Computed values

SmYCo [No. 71] / PBEsol (remark: doubtful) / density of electronic states g(E) within roughly 0.2 eV on either side of the Fermi level: 3.650 states/eV per atom / degree of spin polarisation around E_F: 77.94 % / maximum site-projected spin moment: 5.541 μ_B
Zr2Nb2B3 [No. 12], in the unit cell of Zr2Nb2C3 / HSE06 / density of electronic states g(E) within roughly 0.2 eV on either side of the Fermi level: 0.361 states/eV per atom
Y2CoNi4Si3 [No. 115] / LDA / density of electronic states g(E) within roughly 0.2 eV on either side of the Fermi level: 0.862 states/eV per atom / degree of spin polarisation around E_F: -21.11 % / maximum site-projected spin moment: 1.344 μ_B
Pb3Si4C3 [No. 160] / r2SCAN (remark: doubtful) / density of electronic states g(E) within roughly 0.2 eV on either side of the Fermi level: 0.245 states/eV per atom
TaNi7 [Fm-3m], +3% uniaxial strain along [110] / r2SCAN-L / density of electronic states g(E) within roughly 0.2 eV on either side of the Fermi level: 1.037 states/eV per atom / degree of spin polarisation around E_F: -53.33 % / maximum site-projected spin moment: 0.798 μ_B
MnBiO [No. 166] / PBEsol / density of electronic states g(E) within roughly 0.2 eV on either side of the Fermi level: 0.451 states/eV per atom / maximum site-projected spin moment: 3.806 μ_B
WAs [No. 62] / LDA / density of electronic states g(E) within roughly 0.2 eV on either side of the Fermi level: 0.451 states/eV per atom
InTe2 [No. 63] / rVV10 (remark: doubtful) / density of electronic states g(E) within roughly 0.2 eV on either side of the Fermi level: 0.454 states/eV per atom
SrO4 [No. 15], [100]–[010] shear strain: +3.6% / OFR2 / density of electronic states g(E) within roughly 0.2 eV on either side of the Fermi level: 1.044 states/eV per atom / strain energy E_s: 0.945 meV atom⁻¹ / tangential stress: 0.737 GPa
WMn2In [No. 123] / LDA / density of electronic states g(E) within roughly 0.2 eV on either side of the Fermi level: 1.002 states/eV per atom / mean carrier speed at the Fermi energy: 1.823 10⁵ m/s / degree of spin polarisation around E_F: -57.67 % / maximum site-projected spin moment: 0.424 μ_B / magnetocrystalline anisotropy energy (MAE, easy axis positive): -0.169 meV atom⁻¹ / E_MCA/V (easy axis positive): -1.991 MJ/m³
Ce2IrGe [P21/m], on the lattice of La2IrGe / rMS-RPBEl / density of electronic states g(E) within roughly 0.2 eV on either side of the Fermi level: 1.991 states/eV per atom / degree of spin polarisation around E_F: 65.37 % / maximum site-projected spin moment: 0.595 μ_B
rutile-type IrO2 / HISS / density of electronic states g(E) within roughly 0.2 eV on either side of the Fermi level: 0.360 states/eV per atom